Task: estimate the HSE06 on r2SCAN geometries result for an In atom (bonded to 6 O at 2.13 to 2.32 Å) in a-In–Ga–Zn–O with cation ratio In:Ga:Zn = 2:1:1 (quenched structure 6, no defects) (remark: such values missed their lab check, which had only other elements; a learned potential made the glass).
Answer: ¹¹⁵In quadrupole coupling C_Q (eQV_zz/h) 158 MHz

Q: What does HSE06 on r2SCAN geometries give for an In atom (bonded to 5 O; 3.69 Å from the defect) at interstitial H (charge -1; as H on metal; nearest metals Zn at 1.7 Å, In at 1.8 Å, Zn at 2.7 Å, Zn at 2.8 Å and Zn at 2.8 Å) in a-In-Zn-O (cation ratio In:Zn = 1:1) (remark: such values missed their lab check, which had only other elements; a learned potential made the glass; usually not the lowest form at this charge; the sign means little, as η is near 1)?
A: The ¹¹⁵In quadrupole coupling C_Q (eQV_zz/h) is 268 MHz.

Q: What does HSE06 on r2SCAN geometries give for an In atom (bonded to 5 O; 3.89 Å from the defect) at an O vacancy holding two H (charge +2; as one H on metal and a hydroxyl; the missing O was bonded to 3 In and 1 Ga; nearest metals In at 2.2 Å, In at 2.2 Å, In at 2.3 Å, Ga at 2.4 Å and In at 3.1 Å) in amorphous In-Ga-Zn oxide (In:Ga:Zn = 4:1:1) (remark: such values missed their lab check, which had only other elements; a learned potential made the glass)?
A: The ¹¹⁵In quadrupole coupling C_Q (eQV_zz/h) is -119 MHz.

Task: estimate the HSE06 on r2SCAN geometries result for an In atom (bonded to 4 O; 3.28 Å from the defect) at an O vacancy holding one H (charge -1; as H on metal; the missing O was bonded to 2 Ga and 1 Zn; nearest metals Zn at 1.6 Å, Ga at 1.8 Å, Ga at 1.9 Å, Zn at 3.2 Å and In at 3.3 Å) in non-crystalline InGaZnO$_{4}$ (remark: such values missed their lab check, which had only other elements; a learned potential made the glass; it may ionize in a larger cell; metals trap two of the electrons, and in HSE06 such forms are almost never as stable as charge +1).
Answer: ¹¹⁵In quadrupole coupling C_Q (eQV_zz/h) -237 MHz

Q: What does DFT (r2SCAN) give for an In atom (neighbours O at 2.11, 2.12, 2.22, 2.35 and 2.37 Å; H at 1.94 Å; nearest metal In at 3.29 Å; 1.94 Å from the defect) at an O vacancy holding one H (charge +1; as H on metal; the missing O was bonded to 3 In; nearest metals In at 1.9 Å, In at 2.2 Å, In at 2.8 Å, In at 3.3 Å and In at 3.6 Å) in a-In–Ga–Zn–O with cation ratio In:Ga:Zn = 10:1:1 (remark: such values missed their lab check, which had only other elements; a learned potential made the glass)?
A: The ¹¹⁵In quadrupole coupling C_Q (eQV_zz/h) is -107 MHz and the asymmetry parameter η of the electric field gradient tensor is 0.68.

Q: What does DFT (r2SCAN) give for an In atom (bonded to 6 O; 2.69 Å from the defect) (the higher in coupling of 2 such) at interstitial H (charge +1; as a hydroxyl; nearest metals Zn at 2.2 Å, Ga at 2.5 Å, In at 2.7 Å, In at 2.7 Å and In at 2.7 Å) in a-In–Ga–Zn–O with cation ratio In:Ga:Zn = 5:1:3 (remark: such values missed their lab check, which had only other elements; a learned potential made the glass; the structure isn't a minimum in HSE06)?
A: The ¹¹⁵In quadrupole coupling C_Q (eQV_zz/h) is 226 MHz and the asymmetry parameter η of the electric field gradient tensor is 0.77.

Task: estimate the HSE06 on r2SCAN geometries result for an In atom (bonded to 5 O; 2.80 Å from the defect) at an O vacancy (charge +2; the missing O was bonded to 2 In and 1 Ga; nearest metals In at 2.1 Å, Ga at 2.4 Å, In at 2.8 Å, In at 3.1 Å and In at 3.5 Å) in a-In-Ga-O (cation ratio In:Ga = 3:1) (remark: such values missed their lab check, which had only other elements; a learned potential made the glass; includes a lasting rearrangement of the glass).
Answer: ¹¹⁵In quadrupole coupling C_Q (eQV_zz/h) -359 MHz

Task: estimate the HSE06 on r2SCAN geometries result for an In atom (bonded to 5 O; 3.45 Å from the defect) at interstitial H (charge -1; as H on metal; nearest metals Zn at 1.6 Å, Zn at 1.8 Å, Zn at 2.3 Å, Zn at 3.1 Å and In at 3.3 Å) in a-In-Zn-O (cation ratio In:Zn = 1:2) (remark: such values missed their lab check, which had only other elements; a learned potential made the glass; usually not the lowest form at this charge; includes a lasting rearrangement of the glass).
Answer: ¹¹⁵In quadrupole coupling C_Q (eQV_zz/h) 268 MHz